Computed values

PBEsol ΔSCF on r²SCAN+rVV10 geometries run on pristine am-InGaZnO4 surface, surface Zn atom (bonded to 3 O, and to C of the adsorbate; 1.5 Å below the adsorbate-free surface's top heavy atom) beside intact adsorbed MgCp2, adsorbed at a surface density of 0.86 × 10¹⁴ per cm² (remark: its lab check passed, but had no case like this; one small patch, and a learned potential made the glass; partly dissociated, with a bond stretched by over 18%; at best metastable, as a reacted form is lower) finished: core-level Zn 2p3/2 binding-energy shift (relative to the substrate's own line) = 0.23 eV